First-principles data

r2SCAN+rVV10//rev-vdW-DF2 run on reaction CHCHCHCHCH* + O* → CHCHCCHCH* + OH* on the Ir(100) surface (remark: the same calculation in rev-vdW-DF2 missed its lab check; a lower path, on which other bonds change too, may exist) finished: E_act vs. separately adsorbed reactants = 1.35 eV
HSE06 run on zircon-type HfSiO4, Pd_Si defect finished: d_NN(Pd–O) at q = +1 = 1.81 Å, off-center distance of the Pd dopant, charge state +1 = 0.02 Å, d_NN(Pd–O) at q = 0 = 1.83 Å, off-center distance of the Pd dopant, charge state 0 = 0.08 Å, d_NN(Pd–O) at q = -1 = 1.87 Å, off-center distance of the Pd dopant, charge state -1 = 0.47 Å
r2SCAN run on fluorite CoSi2 Σ5 (310)[001] symmetric tilt grain boundary with Ti replacing Si, solute coverage 1.12 atoms/nm² (remark: a lower structure may exist) finished: shortest Ti–Co interatomic distance = 2.50 Å, shortest Ti–Si interatomic distance = 2.51 Å, Ti solute Bader net charge = 1.39 e, solute-induced expansion normal to the boundary (relative to the clean boundary) = -0.03 Å
r2SCAN run on GaN, Ge_Ga-Mn_Ga pair, ground-state structure at each charge state q (remark: not checked against measurements) finished: defect relaxation volume for q = 0 = 2.7 Å3, slope of the defect formation energy versus biaxial strain in the (001) plane (tensile positive) for charge state 0 = -56 meV/%, minimum ∂E_form/∂ε over orientations, uniaxial tension along [100] with lateral relaxation, charge state 0 = -27 meV/%, highest slope of formation energy vs. tensile strain among defect orientations, uniaxial stress along [100], charge 0 = -15 meV/%
PBEsol on r2SCAN+rVV10 geometries run on free-standing rutile (P42/mnm) SnO2(110) slab with 4 cation layers, 2×1 (43 Å²), 1×[O ⟶ 2 F] on each face (remark: not checked against measurements) finished: surface energy γ (mean of both faces, relative to the crystal and free HF and H2O at 0 K) = 0.46 J/m2, ΔE vs. bulk rutile (P42/mnm) and free HF, H2O, 0 K = 154.9 meV per cation, E_sub per substitution of 2 F for one O on the pristine slab, using HF and producing H2O (negative when energetically favoured) = -1.810 eV, absolute vacuum-level difference between the two surfaces = 0.00 eV
HSE06 ΔSCF on r2SCAN+rVV10 geometries run on β-Si3N4 (0001) facet functionalized with NH2 at 6.0/nm² and NH at 6.0/nm², O atom (in a molecule with no bond to the surface; bonded to C and Hf; O-C 1.43 Å, O-Hf 1.94 Å; one of 3 alike) of intact adsorbed Hf(OtBu)4, surface coverage 0.67 nm⁻² (remark: its lab check passed, but had no case like this) finished: O 1s core ionization energy (relative to the vacuum level of the surface with no adsorbate, calibrated using one experimental peak) = 535.63 eV
PBEsol ΔSCF on HSE06 geometries run on SiO2 film on the Si(110) substrate, O atom (bonded to 2 Si at 1.62 to 1.66 Å with an angle of 155°; 2.9 Å from the defect's centre; 0.4 Å into the amorphous SiO2 from the interface) at a Si dangling bond (backed by two O and one Si) with added NH2 (charge 0; 1.7 Å into the amorphous SiO2 from the interface) in a stack (remark: atoms' shifts narrowly missed their lab check; one small model of the interface) finished: defect-induced shift in the O 1s binding energy of the same atom = 0.14 eV, initial-state component of the O 1s CLS vs. the same atom in the defect-free cell = 0.18 eV, final-state term of ΔE_B(O 1s) relative to the same atom in the defect-free model = -0.04 eV
PBEsol ΔSCF on r2SCAN geometries run on bixbyite In2O3 (Ia-3), Hf on In's site next to Zn on In's site, charge 0, on the In site with 6 O at 2.13 to 2.23 Å and the In site with 6 O at 2.18 Å, atom: Hf with 6 O at 2.03 to 2.19 Å, part of the defect (remark: such values missed their lab check, which had only other elements; the frozen core may make Hf's shifts 10 to 20% too large) finished: Hf 4f XPS chemical shift vs. Hf on the In site (q = +1) = -0.46 eV
HISS run on GaP, Pt_Ga defect, N↑ − N↓ equivalent to 1 μB at q = -2 and 0 μB at q = -3 (remark: such values missed their lab check) finished: vertical photoionization energy for electron emission from charge state -3 = 0.34 eV, vertical emission energy for radiative hole capture at charge state -3 = 2.20 eV
PBEsol ΔSCF on r2SCAN+rVV10 geometries run on bare Cu(111), C atom (in CH3; bonded to 3 H, and to 3 Cu of the surface) of the adsorbed product of the step AlMe2(OiPr) → AlMe(OiPr)* + Me*, coverage 1.14 per nm² (remark: its lab check passed, but had no case like this; the product may have lower forms) finished: C 1s core-level binding energy relative to E_F (calibrated against one experimental peak) = 283.81 eV
rev-vdW-DF2 run on α-Al2O3(0001) (hydroxylated, bridging OH: 15.3 nm⁻²), band of the symmetric C-H stretch of CH3 bonded to Si (3 modes per cell) at the reacting site before the step O-SiMe3* + AlMe3 → O-AlMe2* + SiMe4 (earlier: SiMe3(NMe2) binds at O-H and loses NMe2 as HNMe2), lateral cell size 1.4 nm² (remark: not checked against measurements) finished: out-of-plane IR intensity per cell = 2.0 km/mol
DD-r2SCAN run on 4H-SiC (P6_3mc, hexagonal), Ge_Si-V_Si pair, h-site Si next to h-site Si, N↑ − N↓ equivalent to 2 μB with defect charge 0 and 3 μB with defect charge -1, not the ground-state form but a metastable one at charge 0 (remark: the same atoms are lower as another defect; may be a broken-symmetry spin state; the pair isn't bound at some charges; such values missed their lab check) finished: vertical optical emission energy, conduction band to defect, charge 0 before capture = 1.80 eV, vertical photoionization energy for electron emission from charge state -1 = 2.28 eV, vertical emission energy for radiative hole capture at charge state -1 = 1.23 eV, vertical photoionization energy for hole emission from charge state 0 = 1.71 eV